Computed values

We ran DFT (PBEsol) on randomly placed As atoms on Ru sites in Ru [P63/mmc] (12.0 per 100 lattice sites) and found that its N(E_F) is 0.85 states/(eV atom).
When an unsupported (100) film with a thickness of 0.73 nm, made of cubic Pt-Al compound PtAl [P213, No. 198] (6-atomic-layer slab, both surfaces Al/Pt-terminated and cut 0.92 Å above the next Al/Pt layer, ordered F adlayer on the top surface at 4.2 atoms/nm²) is calculated with RPBE on rescaled r2SCAN geometries, the density of states at the Fermi energy per conductor atom is 0.269 states/(eV atom).